DFT results

With rev-vdW-DF2, we obtain for flake-C10 adsorbed on Mo(321) (flake-C10: two fused rings of six bare carbon atoms) a smallest bond length between C of the adsorbate and Mo of the surface of 2.16 Å and a longest C-C bond length in the adsorbate of 1.50 Å.